At the r²SCAN+U level, monoclinic V2LiO4 (space group P2/m) shows a crystal density of 3.95 g/cc and an energy above the lowest-energy combination of other phases of 90 meV/atom.